Calculated properties

Formula, Symmetry, Theory, Remark, Result
V5Co8, #166, BEEF-vdW, doubtful: it includes the strain energy of another functional's geometry, formation enthalpy -0.04 eV per atom
Li3Ag2Cu, #38, r2SCAN+SOC, doubtful: it includes the strain energy of another functional's geometry, "E_mix (ref. Ag5Cu and Li5Cu, both Amm2) -122.7 meV/atom"